Crystal  Case  Functional  Remark  ¹¹⁵In quadrupole coupling C_Q (eQV_zz/h) [MHz]
a-InGaZnO4 model prepared by cooling at 3 K/ps  In atom (bonded to 5 O; 3.90 Å from the defect) at an O vacancy holding two H (charge 0; as two H on metals; the missing O was bonded to 1 In, 1 Ga and 2 Zn; nearest metals Ga at 1.9 Å, Zn at 2.2 Å, In at 2.4 Å, Zn at 2.5 Å and Ga at 3.5 Å)  LAK on r2SCAN geometries  such values missed their lab check, which had only other elements; a learned potential made the glass  -219